compound & symmetry & case & method & remark & energy of formation [eV] \\
\hline
YPt2Al3 & P-3m1, #164 & neutral vacant Pt site (Va_Pt), 54-atom cell, from the pure elements & r2SCAN meta-GGA & - & 2.6 \\
MgIn2Po4 & I-4, #82 & neutral vacant In site (Va_In) (site 2 of 2), 35-atom cell, from the pure elements & WC & doubtful: it includes the strain energy of another functional's geometry & 2.0 \\
PtAu4Ag & Cmmm & neutral Au-on-Ag antisite, 36-atom cell, from the pure elements & r2SCAN meta-GGA & - & 0.2 \\
Ca4CuGa & I422, #97 & neutral O interstitial (O_i), 24-atom cell, from the pure elements & AM05 & doubtful: it includes the strain energy of another functional's geometry & -5.1 \\